[LC-ωPBE-D3(BJ)/SMD//B3LYP-D4 with no outer waters] the aqueous conversion of [Zn(CH4N2O)(H2O)5]²⁺ (octahedral, singlet, ligand bound by 1 carbonyl O) to [Zn(CH4N2O)(H2O)4]²⁺ (trigonal bipyramidal, singlet, ligand bound by 1 carbonyl O), balanced by liquid water; ligand, in any protonation state: urea (remark: not checked against measurements): standard ΔG at 25 °C = 6.4 kJ mol⁻¹
[PBE0-D3(BJ)/SMD//B3LYP-D4 with no outer waters] aqueous conversion of [RuF3(OH)3]²⁻ (octahedral, triplet) to [RuF3(OH)3]²⁻ (octahedral, singlet) (remark: not checked against measurements): standard ΔG at 25 °C = 73.6 kJ mol⁻¹
[ωB97M-V/SMD//B3LYP-D4 with 12 explicit outer waters and a learned potential's vibrations] the aqueous conversion of [SnCl(H2O)3]⁺ (seesaw, singlet) to [SnCl(H2O)4]⁺ (square pyramidal, singlet), balanced by liquid water (remark: not checked against measurements; unsure by about 10 kJ/mol): standard ΔG at 25 °C = 20.0 kJ mol⁻¹
[r²SCAN-D4/SMD//B3LYP-D4 with no outer waters] the aqueous conversion of [Cu(C6H4O2)(H2O)2] (distorted tetrahedral, doublet, ligand bound by 2 phenolic O) to [Cu(C6H5O2)(OH)(H2O)] (square planar, doublet, ligand bound by 1 phenolic O and 1 phenolic OH, protonated at coordinated phenolic O), balanced by liquid water; ligand, in any protonation state: catecholate (remark: not checked against measurements; a ligand is largely a radical, so the oxidation state is only formal): standard ΔG at 25 °C = 18.4 kJ mol⁻¹